Simulation summary

[HSE06] α-quartz silicon(IV) oxide [P3₂21], vacancy–tin complex (V(Si)–Sn(Si)), overall spin moment 0 μB when the defect charge is -2, 1 μB when it is -3 (remark: the same atoms are lower as another defect; a lower electronic state was found; it has rearranged away from the named sites; one charge is never the lowest (negative U); an unsure charge correction; from an extrapolated curve; such values missed their lab check): relaxation energy in charge state -3, from the equilibrium geometry of charge state -2 = 3.64 eV
[HISS] monoclinic hafnium(IV) oxide, nitrogen–nitrogen complex (N(O)–N(O)), O sites: CN = 4 to Hf, d_avg = 2.20 Å, and CN = 4 to Hf, d_avg = 2.20 Å, M = 0 μB (q = 0), 1 μB (q = -1), metastable at q = 0 (remark: one charge is never the lowest (negative U); a lower electronic state was found; such values missed their lab check): relaxation energy in charge state 0, from the equilibrium geometry of charge state -1 = 2.63 eV, SHR in charge state 0, from the geometry of charge state -1 = 53, effective phonon frequency ħΩ for charge state 0 in the 0/-1 configuration coordinate diagram = 47 meV, relaxation energy in charge state -1, from the equilibrium geometry of charge state 0 = 3.39 eV, SHR in charge state -1, from the geometry of charge state 0 = 93, effective phonon frequency ħΩ for charge state -1 in the 0/-1 configuration coordinate diagram = 35 meV
[r2SCAN] wurtzite aluminium nitride [P6₃mc], vacancy–calcium complex (V(N)–Ca(Al)), overall spin moment 1 μB when the defect charge is +1, 0 μB when it is 0 (remark: such values missed their lab check): relaxation energy in charge state +1, from the equilibrium geometry of charge state 0 = 1.09 eV, SHR in charge state +1, from the geometry of charge state 0 = 37, effective phonon frequency ħΩ for charge state +1 in the +1/0 configuration coordinate diagram = 26 meV, relaxation energy in charge state 0, from the equilibrium geometry of charge state +1 = 1.30 eV, SHR in charge state 0, from the geometry of charge state +1 = 33, effective phonon frequency ħΩ for charge state 0 in the +1/0 configuration coordinate diagram = 35 meV
[HSE06] α-Al2O3 [R-3c], Te on O's site, net spin 1 μB at charge +5 and 0 μB at charge +4, in a metastable form at charge +4 (remark: it has rearranged away from the named sites; an unsure charge correction; such values missed their lab check): relaxation energy in charge state +5, from the equilibrium geometry of charge state +4 = 1.30 eV, SHR in charge state +5, from the geometry of charge state +4 = 30, effective phonon frequency ħΩ for charge state +5 in the +5/+4 configuration coordinate diagram = 35 meV, relaxation energy in charge state +4, from the equilibrium geometry of charge state +5 = 1.29 eV, SHR in charge state +4, from the geometry of charge state +5 = 26, effective phonon frequency ħΩ for charge state +4 in the +5/+4 configuration coordinate diagram = 40 meV
[DD-r2SCAN] elemental silicon-I, silicon–antimony complex (Siᵢ–Sb(Si)), overall spin moment 1 μB when the defect charge is 0, 0 μB when it is -1 (remark: it has rearranged away from the named sites; such values missed their lab check): relaxation energy in charge state 0, from the equilibrium geometry of charge state -1 = 0.04 eV, SHR in charge state 0, from the geometry of charge state -1 = 2.2, effective phonon frequency ħΩ for charge state 0 in the 0/-1 configuration coordinate diagram = 18 meV, relaxation energy in charge state -1, from the equilibrium geometry of charge state 0 = 0.04 eV, SHR in charge state -1, from the geometry of charge state 0 = 2.2, effective phonon frequency ħΩ for charge state -1 in the 0/-1 configuration coordinate diagram = 19 meV
[HISS] beta-trisilicon tetranitride, magnesium–hafnium complex (Mg(Si)–Hf(Si)), total spin moment of 1 μB in the +1 charge state and 0 μB in the 0 charge state, with a metastable structure in the 0 charge state (remark: from an extrapolated curve; such values missed their lab check): relaxation energy in charge state +1, from the equilibrium geometry of charge state 0 = 0.92 eV, SHR in charge state +1, from the geometry of charge state 0 = 13
[r2SCAN] cubic diindium trioxide, vacancy–zinc complex (V(In)–Zn(In)), In sites: CN = 6 to O, d_avg = 2.18 Å, and CN = 6 to O, d_avg = 2.19 Å, M = 0 μB (q = -2), 1 μB (q = -3), metastable at q = -2 (remark: one charge is never the lowest (negative U); a lower electronic state was found; the pair isn't bound at some charges; such values missed their lab check): relaxation energy in charge state -2, from the equilibrium geometry of charge state -3 = 1.06 eV
[DD-r2SCAN] 3C-SiC [F-43m], Au on Si's site, net spin 2 μB at charge -1 and 1 μB at charge -2 (remark: the spin is unsure; such values missed their lab check): relaxation energy in charge state -1, from the equilibrium geometry of charge state -2 = 0.26 eV, SHR in charge state -1, from the geometry of charge state -2 = 5.0, effective phonon frequency ħΩ for charge state -1 in the -1/-2 configuration coordinate diagram = 40 meV, relaxation energy in charge state -2, from the equilibrium geometry of charge state -1 = 0.26 eV, SHR in charge state -2, from the geometry of charge state -1 = 4.9, effective phonon frequency ħΩ for charge state -2 in the -1/-2 configuration coordinate diagram = 41 meV
[r2SCAN] hexagonal gallium mononitride, magnesium–lithium complex (Mg(Ga)–Li(Ga)), overall spin moment 1 μB when the defect charge is -2, 0 μB when it is -3 (remark: the pair isn't bound at some charges; such values missed their lab check): relaxation energy in charge state -2, from the equilibrium geometry of charge state -3 = 0.46 eV, SHR in charge state -2, from the geometry of charge state -3 = 10, effective phonon frequency ħΩ for charge state -2 in the -2/-3 configuration coordinate diagram = 37 meV, relaxation energy in charge state -3, from the equilibrium geometry of charge state -2 = 0.66 eV, SHR in charge state -3, from the geometry of charge state -2 = 13, effective phonon frequency ħΩ for charge state -3 in the -2/-3 configuration coordinate diagram = 45 meV